DFT results

## In6PAs2Sb3 in P1, Ga substituting for In (site 5 of 6), 1 in 12
HSE06 results
calculated HOMO-LUMO energy gap ΔEHL: 0.000 eV

## triclinic Pd8Si2P in P-1, triclinic, neutral V_Si, 33-atom cell, from the pure elements
r²SCAN+SOC results
remark: doubtful: it includes the strain energy of another functional's geometry
E_form: 2.68 eV

## monoclinic In5GaP6 (indium gallium phosphide) in C2, monoclinic, neutral In_P (site 1 of 3), 36-atom cell
rev-vdW-DF2 results
calculated HOMO-LUMO energy gap ΔEHL: 0.000 eV

## Hf2PdNi3Al2 in P-4m2
HSE06 results
density of states within about 0.4 eV of the Fermi energy: 0.475 states/eV per atom

## orthorhombic MgS (magnesium sulphide) in Pmmn, orthorhombic, Bi_Mg (site 2 of 2), 1 in 24
rev-vdW-DF2 results
remark: doubtful: it includes the strain energy of another functional's geometry
substitutional energy: 3.70 eV

## hexagonal Zr4GaC3 (zirconium gallium carbide) in P6_3/mmc, hexagonal, neutral V_C (site 1 of 2), 48-atom cell
HISS results
density of states within about 0.4 eV of the Fermi energy: 0.206 states/eV per atom

## monoclinic intermetallic BaPdIn in C2/m, monoclinic
PBEsol results
Debye temperature ΘD from the average sound velocity: 161.0 K

## (1 0 0) tetragonal intermetallic CuGaAl surface in P4/nmm, tetragonal, 4.1 Å film
LDA results
remark: doubtful: it includes the strain energy of another functional's geometry
γ_surf: 1.29 J m⁻²

## tetragonal intermetallic Cu3In in I4/mmm, tetragonal, Au_Cu (site 2 of 2), 1 in 24
r²SCAN+D4+SOC results
density of states within about 0.4 eV of the Fermi energy: 0.268 states/eV per atom

## orthorhombic In2Ga2PSb3 in Amm2, orthorhombic
r2SCAN results
cell volume per atom: 29.6 Å3/atom

## monoclinic Ca3N2 (tricalcium dinitride) in C2/m, monoclinic
r2SCAN results
cell volume per atom: 17.1 Å3/atom

## PdCuZnAl in P4mm, (110) surface, 10.7 Å film
HSE06 results
remark: doubtful: it includes the strain energy of another functional's geometry
γ_surf: 1.25 J m⁻²

## rhombohedral TiBi2FeO6 (titanium bismuth iron oxide) in R3, rhombohedral, neutral V_Bi (site 2 of 2), 30-atom cell
r²SCAN+rVV10 results
net magnetic moment of the simulation cell (spin only): 15 Bohr magnetons
largest single-site spin moment (m_max): 4.046 Bohr magnetons

## orthorhombic Mo2S3Te in Pmm2, orthorhombic, neutral V_Mo (site 1 of 4), 24-atom cell
TM results
calculated HOMO-LUMO energy gap ΔEHL: 0.000 eV

## (1 0 0) orthorhombic intermetallic LuPtAl surface in Pnma, orthorhombic, 10.0 Å film
HSEsol+SOC results
calculated band gap: 0.00 eV

## monoclinic Y2OBr2 in C2/m, monoclinic, two-dimensional crystal, 2 layers
HSE06+D3(BJ) results
calculated band gap: 0.41 eV

## rocksalt scandium monosulphide in Fm-3m, cubic
optB88-vdW results
density of states within about 0.4 eV of the Fermi energy: 0.573 states/eV per atom

## MgCdSSe in Pmn21, (100) surface, 10.4 Å film
LDA results
electron affinity χ: 4.17 eV

## (1 0 0) tetragonal intermetallic CoPt2 surface in I4/mmm, tetragonal, 6.7 Å film
HISS results
calculated band gap: 0.00 eV

## NiSnSb2 in P3m1, (11-20) surface, 6.1 Å film
r2SCAN results
density of states within about 0.2 eV of the Fermi energy: 0.670 states/eV per atom

## PuNiC2 in Amm2, (010) surface, 4.5 Å film
HSE06 results
vacuum work function: 3.64 eV

## (10-10) hexagonal intermetallic DyAgSn surface in P6_3mc, hexagonal, 4.1 Å film
r2SCAN results
remark: doubtful
density of states within about 0.2 eV of the Fermi energy: 1.388 states/eV per atom

## orthorhombic intermetallic Mn2CoPdNi4 in Pmmm, orthorhombic, Fe_Co, 1 in 4
PBEsol results
cell parameter a: 3.577 angstrom
unit-cell edge length b: 3.577 angstrom
length of lattice vector c: 7.095 angstrom
mean dopant–neighbour distance over the 12 closest atoms: 2.493 angstrom
volumetric strain based on volume per atom: 0.216 %

## monoclinic Pt6Zn2PbSb3 (platinum zinc lead antimonide) in Pm, monoclinic
PBEsol results
isotropic aggregate VP: 3.659 km s⁻¹
transverse sound velocity vt of the polycrystalline aggregate: 1.703 km s⁻¹
Debye temperature ΘD from the average sound velocity: 213.3 K